- carborundum (SiC) (F-43m, No. 216), recoil event initiated on the carbon sublattice, bonded to 4 Si, 184-atom cell at 0 K, kicked along [0.75 0.4 1], 54° from pointing at a bonded neighbour, on a line that passes 1.0 Å from the C atom 2.9 Å ahead, one trajectory after a recoil of 27.1 eV: r2SCAN molecular dynamics number of carbon vacancies remaining 1, number of silicon vacancies remaining 0.00, final N$_{int}$ + N$_{off}$-site + N$_{antisite}$ 2, N$_{repl}$ (same-species replacements) 0.00, final displacement of the primary knock-on atom 5.6 angstrom